Calculations on a freestanding sheet of monoclinic MoTaSe4 (space group Cm) (2L) with PBE+D3(BJ) yield a vacuum work function of 5.4 eV.
Calculations on the (100) surface of WP2 (space group C2/m) (11.2 Å film) with GGA-PBE yield a vacuum work function of 4.7 eV.
Calculations on the (001) facet of MnP-type vanadium(II) sulfide (5.7 Å slab) with GGA-PBE yield a vacuum work function of 4.5 eV.
Calculations on the (100) facet of monoclinic ZnPtZr4 (space group C2/m) (21.4 Å slab) with GGA-PBE yield a vacuum work function of 3.1 eV.
Calculations on the (001) facet of orthorhombic CoB (cobalt monoboride) (space group Pnma) (7.8 Å slab) with r2SCAN meta-GGA yield a vacuum work function of 5.2 eV.
With rSCAN, we obtain for a freestanding sheet of trigonal Ge2P2Te (space group P-3m1) (1 ML) a vacuum work function of 5.1 eV.
Calculations on a film, in (111) orientation, of Au3Li (roughly 9 Å in thickness, outermost Au sites occupied by Hg) with DFT-LDA (remark: doubtful) yield a vacuum work function of 4.7 eV.
Calculations on the (100) surface of VGeO4 (space group Cmmm) (6.3 Å film) with GGA-PBEsol yield a vacuum work function of 6.1 eV.
With GGA-PBEsol, we obtain for the (010) facet of orthorhombic NbTiB2 (space group Amm2) (6.5 Å slab) a vacuum work function of 4.0 eV.
Calculations on the (010) facet of orthorhombic Mo3TaTi2 (space group Cmmm) (9.2 Å slab) with WC yield a vacuum work function of 4.3 eV.
With r2SCAN meta-GGA, we obtain for the (010) facet of monoclinic ZrHf3N4 (space group C2/m) (8.0 Å slab) a vacuum work function of 3.5 eV.
With GGA-PBE, we obtain for a film, in (001) orientation, of In (indium metal) (roughly 14 Å in thickness, outermost In sites occupied by Sn) a vacuum work function of 4.0 eV.
Calculations on the (010) surface of RuCoCuAl3 (space group Amm2) (4.1 Å film) with GGA-PBE yield a vacuum work function of 4.7 eV.
Calculations on the (100) facet of orthorhombic TiHfN (space group Pmn21) (7.8 Å slab) with GGA-PBEsol yield a vacuum work function of 3.3 eV.
With GGA-PBEsol, we obtain for a film, in (0001) orientation, of Co (cobalt metal) (roughly 12 Å in thickness, outermost Co sites occupied by Ru) a vacuum work function of 5.3 eV.
Calculations on the (11-20) surface of Ti2CO (space group R-3m) (9.0 Å film) with PBE+U yield a vacuum work function of 3.2 eV.